First-principles data

Q: What does TASK on r2SCAN+rVV10 geometries give for a wurtzite Al<sub>0.75</sub>Sc<sub>0.25</sub>N(0001) film sandwiched between Ta-terminated TaC(111) electrodes under short-circuit conditions (8 cation planes thick, ordered alloy with zigzag chains of the rarer cation, rock-salt TaC strained to fit the film, abrupt single-domain model) (remark: not checked against measurements)?
A: The out-of-plane internal field E<sub>int</sub> in the film (positive if parallel to the polarization) is -5.7 MV/cm.